DFT results

Crystal  System  Method  Remark  r_max(C–F), adsorbate-internal bonds [angstrom]
Ru(hfac)2(CO)2 adsorbed on Ru(0001) precovered with 12.6 Si per nm²  1.59 nm² cell, hfac: hexafluoroacetylacetonate  rev-vdW-DF2  an adsorbed state may be short-lived; the layer has a lower arrangement that the search missed; the search may have missed a lower arrangement of the layer  1.36